Calculated properties

4H-carborundum, phosphorus at an interstitial site (Pᵢ), 4H phase at 300 K, 1 × 10^20 cm^-3 of defects with charge +3, in the relaxation time approximation, ignoring scattering by free carriers
functional: PBEsol (partly with r2SCAN force constants) + T-matrix and Boltzmann transport
remark: the same calculation in r2SCAN missed its lab check on dopants that give free carriers; the defect's scattering is probably a little low; from a small supercell, whose images affect the defect strongly; the force constants are rough
frequency at which the cumulative κ_L reaches 50% of its total: 3.4 THz
phonon MFP Λ at κ_cum/κ_L = 50%: 1100 nm

elemental silicon-I, hafnium on a lattice site (Hf_Si), 1 x 10^20 uncharged defects per cm³ at 300 K, hafnium relaxed away from the ideal site, within the RTA
functional: r2SCAN + T-matrix and Boltzmann transport
remark: this method missed its lab check
frequency at which the cumulative κ_L reaches 50% of its total: 3.3 THz
phonon MFP Λ at κ_cum/κ_L = 50%: 52 nm

zincblende gallium monoarsenide (No. 216), germanium-for-arsenic substitution (Ge_As), charge state -1, free-carrier scattering neglected, defect concentration 1 × 10²⁰ cm⁻³, T = 300 K, RTA
functional: PBEsol (partly with r2SCAN force constants) + T-matrix and Boltzmann transport
remark: the same calculation in r2SCAN missed its lab check on dopants that give free carriers; the defect's scattering is probably a little low; the change in the bonds probably reaches beyond the atoms calculated
frequency at which the cumulative κ_L reaches 50% of its total: 1.6 THz
phonon MFP Λ at κ_cum/κ_L = 50%: 240 nm

diamond-cubic Ge (Fd-3m), 300 K, relaxation-time approximation
functional: HSE06 (partly with r2SCAN force constants) + Boltzmann transport (3- and 4-phonon and isotope scattering)
frequency at which the cumulative κ_L reaches 10% of its total: 0.47 THz
frequency at which the cumulative κ_L reaches 50% of its total: 1.6 THz
frequency at which the cumulative κ_L reaches 90% of its total: 4.1 THz

IGZO (No. 160), lithium-for-zinc substitution (Li_Zn), single-mode RTA at T = 300 K, ordered approximant, net defect charge -1 e, 1×10²⁶ defects/m³, e-ph scattering omitted
functional: r2SCAN + T-matrix and Boltzmann transport
remark: this method missed its lab check on dopants that give free carriers; the defect's scattering is probably a little low; the real, disordered material conducts heat much less well
frequency at which the cumulative κ_L reaches 50% of its total: 1.6 THz
phonon MFP Λ at κ_cum/κ_L = 50%: 230 nm

zincblende aluminium arsenide (No. 216), ruthenium-for-aluminum substitution (Ru_Al), charge state +1, free-carrier scattering neglected, defect concentration 1 × 10²⁰ cm⁻³, T = 300 K, RTA
functional: HSE06 (partly with r2SCAN force constants) + T-matrix and Boltzmann transport
remark: the same calculation in r2SCAN missed its lab check on dopants that give free carriers; the defect's scattering is probably a little low
frequency at which the cumulative κ_L reaches 50% of its total: 1.8 THz
phonon MFP Λ at κ_cum/κ_L = 50%: 260 nm

bixbyite In2O3 (Ia-3), Al on In's site, S6-symmetric In site, charge +2, no free-carrier scattering, 1e20 defects/cm³, 300 K, relaxation-time approximation
functional: PBEsol (partly with r2SCAN force constants) + T-matrix and Boltzmann transport
remark: the same calculation in r2SCAN missed its lab check on dopants that give free carriers; the defect's scattering is probably a little low; rough, as an atom is too loosely held to be harmonic
frequency at which the cumulative κ_L reaches 50% of its total: 1.2 THz
phonon MFP Λ at κ_cum/κ_L = 50%: 170 nm

C (Fd-3m), La on C's site, charge -1, no free-carrier scattering, 1e20 defects/cm³, 300 K, relaxation-time approximation
functional: r2SCAN + T-matrix and Boltzmann transport
remark: this method missed its lab check on dopants that give free carriers
frequency at which the cumulative κ_L reaches 50% of its total: 12 THz
phonon MFP Λ at κ_cum/κ_L = 50%: 130 nm

cubic boron monoarsenide (No. 216), germanium-for-boron substitution (Ge_B), charge state +1, free-carrier scattering neglected, defect concentration 1 × 10²⁰ cm⁻³, T = 300 K, RTA
functional: HSE06 (partly with r2SCAN force constants) + T-matrix and Boltzmann transport
remark: the same calculation in r2SCAN missed its lab check on dopants that give free carriers; from a small supercell, whose images affect the defect strongly
frequency at which the cumulative κ_L reaches 50% of its total: 4.8 THz
phonon MFP Λ at κ_cum/κ_L = 50%: 260 nm

rutile tin(IV) oxide (No. 136), molybdenum-for-tin substitution (Mo_Sn), charge state +2, free-carrier scattering neglected, defect concentration 1 × 10²⁰ cm⁻³, T = 300 K, RTA
functional: PBEsol (partly with r2SCAN force constants) + T-matrix and Boltzmann transport
remark: the same calculation in r2SCAN missed its lab check on dopants that give free carriers; the defect's scattering is probably a little low; the change in the bonds probably reaches beyond the atoms calculated
frequency at which the cumulative κ_L reaches 50% of its total: 2.7 THz
phonon MFP Λ at κ_cum/κ_L = 50%: 54 nm

zincblende GeSi, antimony-for-silicon substitution (Sb_Si), single-mode RTA at T = 300 K, ordered approximant, net defect charge +1 e, 1×10²⁶ defects/m³, e-ph scattering omitted
functional: r2SCAN + T-matrix and Boltzmann transport
remark: this method missed its lab check on dopants that give free carriers; the real, disordered material conducts heat much less well
frequency at which the cumulative κ_L reaches 50% of its total: 1.6 THz
phonon MFP Λ at κ_cum/κ_L = 50%: 440 nm

beta-gallium sesquioxide, selenium-for-oxygen substitution (Se_O), threefold-coordinated O site with two octahedral Ga neighbors, neutral charge state, defect concentration 1×10²⁰ cm⁻³, 300 K, RTA
functional: PBEsol (partly with r2SCAN force constants) + T-matrix and Boltzmann transport
remark: the same calculation in r2SCAN missed its lab check
frequency at which the cumulative κ_L reaches 50% of its total: 2.0 THz
phonon MFP Λ at κ_cum/κ_L = 50%: 82 nm

zincblende gallium monophosphide, oxygen-for-phosphorus substitution (O_P), charge state +1, free-carrier scattering neglected, defect concentration 1 × 10²⁰ cm⁻³, T = 300 K, RTA
functional: HSE06 (partly with r2SCAN force constants) + T-matrix and Boltzmann transport
remark: the same calculation in r2SCAN missed its lab check on dopants that give free carriers; the defect's scattering is probably a little low
frequency at which the cumulative κ_L reaches 50% of its total: 1.4 THz
phonon MFP Λ at κ_cum/κ_L = 50%: 350 nm

α-aluminum(III) oxide, phosphorus-for-oxygen substitution (P_O), charge state -1, free-carrier scattering neglected, defect concentration 1 × 10²⁰ cm⁻³, T = 300 K, RTA
functional: PBEsol (partly with r2SCAN force constants) + T-matrix and Boltzmann transport
remark: the same calculation in r2SCAN missed its lab check on dopants that give free carriers; the defect's scattering is probably a little low
frequency at which the cumulative κ_L reaches 50% of its total: 3.8 THz
phonon MFP Λ at κ_cum/κ_L = 50%: 55 nm

β-trisilicon tetranitride, iron at an interstitial site (Feᵢ), within the relaxation time approximation at 300 K, 1 × 10^20 defects per cm^3, each with charge +1 and 3 unpaired electrons, no scattering by free carriers
functional: r2SCAN + T-matrix and Boltzmann transport
remark: this method missed its lab check on dopants that give free carriers; the defect's scattering is probably a little low; leaves out scattering by the defect's spin or reorientation; this method makes the pure crystal's conductivity far too high
frequency at which the cumulative κ_L reaches 50% of its total: 5.9 THz
phonon MFP Λ at κ_cum/κ_L = 50%: 130 nm

cubic aluminum monophosphide, hydrogen-for-phosphorus substitution (H_P), charge state +2, off-center H, free-carrier scattering neglected, defect concentration 1×10²⁰ cm⁻³, 300 K, RTA
functional: HSE06 (partly with r2SCAN force constants) + T-matrix and Boltzmann transport
remark: the same calculation in r2SCAN missed its lab check on dopants that give free carriers; the defect's scattering is probably a little low
frequency at which the cumulative κ_L reaches 50% of its total: 2.0 THz
phonon MFP Λ at κ_cum/κ_L = 50%: 270 nm